DFT results

| formula | space group | case | functional | result |
|---|---|---|---|---|
| Zr4SnC2Se | P-6m2 | neutral Se-on-C antisite, 32-atom cell, from the pure elements | SevenNet-0 (machine-learned potential) | E_f 0.2 eV |
| Hf2TiN | Immm, orthorhombic | - | PBEsol+DMFT | long-time d-shell moment in the paramagnet (maximum over sites) 0.112 μ_B; max. instantaneous d moment 1.549 μ_B; effective mass enhancement 1.099 |